Compound & Case & Functional & Remark & Cr–C distance (8th nearest C among the neighbors of Cr and of its original site) [angstrom] & Cr–C distance (9th nearest C among the neighbors of Cr and of its original site) [angstrom] & Cr–C distance (10th nearest C among the neighbors of Cr and of its original site) [angstrom] \\
\hline
diamond (carbon) & interstitial Cr, charge state q = 0 & PBEsol & its small supercell probably lowers the symmetry; from a small supercell, whose images affect the defect strongly & 1.97 & 1.97 & 1.99 \\